Computed values

Calculations on V9Os3Ir2B22 [P-6m2] (along: 0 0 1) with r2SCAN meta-GGA yield an ideal tensile strength along c of 56.0 GPa and a tensile strain at the peak stress of 24 %.
Calculations on hafnium(III) nitride [P63/mmc, hexagonal] (along: 0 0 1) with r2SCAN meta-GGA yield an ideal tensile strength along c of 66.5 GPa and a tensile strain at the peak stress of 32 %.
Calculations on Nb3O7 [I4/mmm] (along: 0 0 1) with r2SCAN meta-GGA yield an ideal tensile strength along c of 29.6 GPa and a tensile strain at the peak stress of 24 %.
Calculations on the niobium oxide Nb5O7 [P4/mmm, tetragonal] (along: 0 0 1) with r2SCAN meta-GGA yield an ideal tensile strength along c of 50.1 GPa and a tensile strain at the peak stress of 20 %.